First-principles data

tetragonal ordered Sn0.5Si0.5O2 [No. 109]
functional: mBJ
m_h* (harmonic average over directions): 1.764 m_0

tetragonal ordered Zr0.75Ti0.25O2 [No. 121], (001)-plane biaxial strain: -1.5%
functional: DFT-PBE
m_h* (harmonic average over directions): 1.578 m_0
ΔE vs. the undeformed cell: 7.703 meV per atom
⟨σ_∥⟩ (tension positive): -7.396 GPa

zinc-blende ZnO, (111)-plane biaxial strain: -1.5%
functional: LDA (VWN)
m_h* (harmonic average over directions): 0.389 m_0
expt.: unstrained ZnO (wurtzite, P63mc): hole mass 0.59 m_e

WMoSe2Te2 [P3m1], -1.5% biaxial strain in the (0001) plane
functional: r2SCAN+rVV10
m_h* (harmonic average over directions): 1.092 m_0

monoclinic ordered Hf0.25Zr0.5Ti0.25O2 [No. 6]
functional: GLLB-SC
remark: doubtful
m_h* (harmonic average over directions): 1.927 m_0

monoclinic In2GeSiO7 [No. 8]
functional: DFT (LDA)
remark: doubtful
m_h* (harmonic average over directions): 2.371 m_0

trigonal Al5BN6 [No. 156]
functional: r2SCAN+rVV10
m_h* (harmonic average over directions): 0.806 m_0

monoclinic AlB2N3 [No. 8]
functional: rev-vdW-DF2
remark: doubtful
m_h* (harmonic average over directions): 1.075 m_0